DFT results

When a slab cut parallel to the (100) plane of HfPtPd2 (~10 Å slab cut parallel to the {110} planes of the tetragonal parent structure) is calculated with GGA-PBEsol, the electron work function is 4.39 eV.